Simulation summary

Calculations on a TiO2/SiO2 superlattice (rutile phase, (101) stacking) (2 and 2 cation planes in turn, stress-free, space group P21/c, the ideal rutile cell's axes) with PBEsol (remark: not checked against measurements) yield a unit cell parameter a of 4.379 angstrom, a b of 4.382 angstrom, a lattice parameter c of 2.837 angstrom, a volume per f.u. of 27.22 Å3 and a maximum deviation from 90° of the angles between lattice vectors of 0.6 °.

Calculations on ZrO2:(Y,Mo) in the polar Pca2₁ phase, on 12.5% and 6.25% of cation sites respectively (stress-free, one quasi-random Zr26Y4Mo2O64 cell) with r2SCAN+rVV10 (remark: not checked against measurements) yield an a lattice parameter of 5.307 angstrom, a lattice parameter b of 5.093 angstrom and a lattice constant c of 5.110 angstrom.

Calculations on polar orthorhombic (Pca21) HfO2 with Mg on 6.25% of the cation sites and compensating vacancies on 3.12% of the O sites (stress-free, one quasi-random Hf30Mg2O62 cell) with PBEsol (remark: not checked against measurements) yield an a lattice parameter of 5.203 angstrom, a lattice parameter b of 5.023 angstrom and a lattice constant c of 5.058 angstrom.

Calculations on rutile TiO2 with 2 B_Ti and 1 V_O per 8-f.u. cell (lowest arrangement found, stress-free, space group P1, the ideal rutile cell's axes a ≤ b) with PBEsol (remark: not checked against measurements; the rutile cell is probably only metastable) yield a unit cell parameter a of 4.599 angstrom, a b of 4.675 angstrom, a lattice parameter c of 2.922 angstrom, a volume per f.u. of 31.41 Å3 and a maximum deviation from 90° of the angles between lattice vectors of 0.8 °.